First-principles data

| crystal | symmetry | system | method | result |
|---|---|---|---|---|
| VTi3C3N | R3m | (11-20) surface, 6.0 Å film | MS-B86bl | D(E) averaged from about 0.2 eV below to about 0.2 eV above E_F 0.499 states/eV per atom |
| InNaSb | P1, No. 1 | Te_Sb center (8-fold site), 1 in 12 | r²SCAN+SOC | calculated highest occupied to lowest unoccupied eigenvalue gap 0.000 eV |